Computed values

Compound & System & Method & Remark & Harmonic wavenumber [cm-1] \\
\hline
Si(100)-p(2×2) (clean, buckled dimers) & band of the Si-Cl stretch of Cl bonded to Si (mixed with the motion of the slab's own bonds; one mode per cell) at the reacting site after the step SiMe3Cl → SiMe3* + Cl*, cell area 1.2 nm² & GGA-PBEsol & the product may have lower forms & 500 \\